Computed values

formula, space group, case, method, result
tetragonal BeLi2SiO4, I-4, -, PBEsol, enthalpy of formation -2.7 eV atom⁻¹
rutile (TiO2), -, -, r2SCAN, magnetization M 0.0 μB per atom
rhombohedral SnNa2Cl6, R-3, -, r2SCAN+rVV10, enthalpy of formation -1.6 eV atom⁻¹
tetragonal IrThSi3, I4mm, H_i, r2SCAN, interstitial hydrogen binding energy -0.61 eV; volume change on inserting one H atom 3.8 Å^3; net cell magnetic moment change ΔM for one added H atom 0.00 μB